Simulation summary

We ran GGA-PBEsol on InLa5Se4(110) surface [I4/m] (13.7-Å-thick slab) and found that its D(E) averaged from about 0.2 eV below to about 0.2 eV above EF is 0.483 states/eV per atom.

When the (110) surface of TiVRhGa [F-43m] (8.6 Å film) is calculated with r²SCAN+D3(BJ)-ATM, the D(E) averaged from about 0.2 eV below to about 0.2 eV above EF is 0.377 states/eV per atom, the degree of spin polarisation around EF is 65.24 % and the maximum local spin moment is 2.420 Bohr magnetons.

When GaBa [P63/mmc] is calculated with GGA-PBEsol, the D(E) averaged from about 0.2 eV below to about 0.2 eV above EF is 1.003 states/eV per atom.

When Pt4V(110) surface [I4/m] (13.0-Å-thick slab) is calculated with AM05, the D(E) averaged from about 0.2 eV below to about 0.2 eV above EF is 1.246 states/eV per atom.

When Ir6MnTi5(001) surface [P2/m] (13.2-Å-thick slab) is calculated with GGA-PBEsol (remark: not the ground state), the D(E) averaged from about 0.2 eV below to about 0.2 eV above EF is 0.679 states/eV per atom, the degree of spin polarisation around EF is -16.22 % and the maximum local spin moment is 3.145 Bohr magnetons.

We ran WC on a slab model of the (110) surface of ordered In0.5Ga0.5Bi (about 13 Å thick, orientation given in the ordered crystal's axes, with phosphorus in place of the outermost bismuth) (remark: doubtful) and found that its D(E) averaged from about 0.2 eV below to about 0.2 eV above EF is 0.409 states/eV per atom.

We ran HSEsol on the (001) surface of AuAgSn2 [P21/m] (21.1 Å film) (remark: doubtful) and found that its D(E) averaged from about 0.2 eV below to about 0.2 eV above EF is 0.326 states/eV per atom.

When AuYSi [P63mc] is calculated with HSE06 hybrid DFT, the D(E) averaged from about 0.2 eV below to about 0.2 eV above EF is 0.338 states/eV per atom.